First-principles data

gas-phase reaction Si(NMe2)3(OPh) → Si(NMe2)3 + OPh
functional: ωB97M(2)//PBE0-D3(BJ)
remark: not checked against measurements
ΔH_diss(298 K) of the bond: 448.1 kJ/mol

the gas-phase reaction Ti(OH)(OMe)3 → Ti(OMe)3 + OH
functional: ωB97M(2)//PBE0-D3(BJ)
remark: not checked against measurements
ΔH_diss(298 K) of the bond: 438.4 kJ/mol